## trigonal Cu$_2$GaAlO$_4$ [P$\bar{3}$m1]
DFT-LDA results
energy of formation: -1.93 eV/atom

## monoclinic HfCr$_2$P$_{12}$ [C2/c]
DFT (PBE) results
energy of formation: -0.38 eV/atom

## orthorhombic Ga$_3$Al$_3$NP$_5$ [Pmm2]
PET-OMAD-S (machine-learned potential) results
energy of formation: -0.41 eV/atom

## huntite-type YSc$_3$B$_4$O$_{12}$
DFT (PBE) results
remark: doubtful: it includes the strain energy of another functional's geometry
energy of formation: -3.09 eV/atom

## TiSnNbSe6 [Cm]
DFT-LDA results
remark: doubtful: it includes the strain energy of another functional's geometry
energy of formation: -0.78 eV/atom

## orthorhombic In$_3$PSb$_2$ [Imm2]
DFT (PBEsol) results
energy of formation: -0.09 eV/atom

## rhombohedral Li$_2$NbOsSe$_6$ [R3]
SevenNet-0 (machine-learned potential) results
energy of formation: -0.45 eV/atom

## monoclinic GaScN$_2$ [C2/m]
PET-MAD-S 1.6+D3(BJ) (machine-learned potential) results
energy of formation: -1.26 eV/atom

## GaBAs2 [R3m]
PET-MAD-S 1.6 (machine-learned potential) results
energy of formation: -0.07 eV/atom

## polydymite (trinickel tetrasulfide)
DFT (r2SCAN) results
energy of formation: -0.50 eV/atom
expt.: formation enthalpy -301.2 kJ/mol (298 K)

## monoclinic Ti$_2$CN [C2/m], ordered, space group C2/m
SCAN results
remark: doubtful: it includes the strain energy of another functional's geometry
energy of formation: -1.53 eV/atom

## hexagonal TiSiC$_2$ [P6$_3$mc]
DFT (PBEsol) results
remark: doubtful: it includes the strain energy of another functional's geometry
energy of formation: -0.09 eV/atom

## orthorhombic Co$_2$Ti$_2$NiCuAl$_6$ [Pmm2]
DFT (r2SCAN) results
remark: doubtful: it includes the strain energy of another functional's geometry
energy of formation: -0.35 eV/atom

## hexagonal Cd$_2$InAlO$_5$ [P6$_3$/mmc]
DFT (r2SCAN) results
energy of formation: -1.89 eV/atom

## orthorhombic WVO$_4$ [Cmmm]
DFT (PBE) results
energy of formation: -2.15 eV/atom

## orthorhombic MgY$_2$NiLi [Cmmm]
revPBE results
energy of formation: -0.18 eV/atom